Task: estimate the PBEsol ΔSCF on r2SCAN+rVV10 geometries result for a surface Ta atom (bonded to 10 Ta, and to 2 C and 2 O of the adsorbate; level with the adsorbate-free surface's top heavy atom) beside reacted W(CO)6 (split into C5O5W (on Ta) and CO (on Ta)) on clean Ta(110) (at a coverage of 0.81/nm²) (remark: its lab check passed, but had no case like this; other products may be lower).
Answer: core-level Ta 4f7/2 binding energy (from the Fermi level, calibrated to one measured line) 22.31 eV and core-level Ta 4f7/2 binding-energy shift (relative to the substrate's own line) 0.75 eV

Q: What does PBEsol ΔSCF on r2SCAN+rVV10 geometries give for a surface Ta atom (bonded to 5 N, and to Cl of the adsorbate; 0.7 Å below the adsorbate-free surface's top heavy atom; one of 2 alike) beside intact adsorbed TaCl5 on bare cubic TaN(100), distorted (coverage 0.65 per nm²) (remark: its lab check passed, but had no case like this; the thin slab distorts; the surface is metastable, as it has a lower form; the slab is probably too thin, so it may be 0.4 eV off; its calibration, in a metal, may not carry over)?
A: The core-level Ta 4f7/2 binding energy (from the Fermi level, calibrated to one measured line) is 23.91 eV.